(101)-oriented La<sub>5</sub>YAg<sub>4</sub> surface (P4/mmm), 11.0 Å film / HSE / work function: 3.28 eV
ScZnIn (P-62m), (10-10) surface, 6.6 Å film / GGA-PBEsol / work function: 3.89 eV